Calculated properties

compound & system & functional & remark & thermodynamic energy threshold E_thr at 0 K [eV] \\
\hline
gas-phase dissociative electron attachment e⁻ + Cu(nacnac)(PF3) → Cu(nacnac) + PF3⁻ & nacnac: N,N'-dimethyl-2,4-pentanediiminato & r2SCAN-D4//ωB97X-D3(BJ) & not checked against measurements & 1.78 \\
the gas-phase dissociative electron attachment e⁻ + PMe2(NEtMe) → PMe2⁻ + NEtMe & - & PBE0-D3(BJ)//ωB97X-D3(BJ) & not checked against measurements & 2.30 \\
gas-phase negative ion formation via e⁻ + HfCl4(OH2) → HfCl3(OH2) + Cl⁻ & - & CCSD(T)//ωB97X-D3(BJ) & not checked against measurements & 1.60 \\
gas-phase ion-pair formation e⁻ + Cr(CO)5(CNMe) → Cr(CO)4(CNMe)⁻ + CO⁺ + e⁻ & CNMe: methyl isocyanide & r2SCAN-D4//ωB97X-D3(BJ) & not checked against measurements & 13.82 \\
gas-phase dissociative electron attachment e⁻ + Sn(OEt)4 → Sn(OEt)3 + OEt⁻ & - & ωB97M-V//ωB97X-D3(BJ) & not checked against measurements & 1.62 \\
gas-phase ion-pair formation e⁻ + ScCl3(PMe3) → ScCl2(PMe3)⁺ + Cl⁻ + e⁻ & - & B2GP-PLYP-D3(BJ)//ωB97X-D3(BJ) & not checked against measurements & 7.71 \\
hfac⁻ formation by DEA to gaseous Pd(OH)(1,1,1,5,5,5-hexafluoropentane-2,4-dionato), with Pd(OH) as the neutral co-fragment & hfac: hexafluoroacetylacetonato & B2GP-PLYP-D3(BJ)//ωB97X-D3(BJ) & not checked against measurements & -0.98 \\
gas-phase dissociative electron attachment e⁻ + Co(CO)2(NO)(PMe3) → Co(CO)(NO)(PMe3)⁻ + CO & - & B2GP-PLYP-D3(BJ)//ωB97X-D3(BJ) & not checked against measurements & 1.03 \\